DFT (PBEsol) run on OsSnO in Pmn21, #31 (remark: doubtful) finished: c lattice constant = 6.335 Å